Simulation summary

GGA-PBEsol predicts that the (010) surface of lautite (CuAsS) [Pnma] (3.8 Å film) has a nearest-neighbor distance averaged over all atoms of 2.209 Å, a slab thickness d between the centres of the outermost atoms of 2.115 Å and a separation of the closest pair of atoms of 2.189 Å.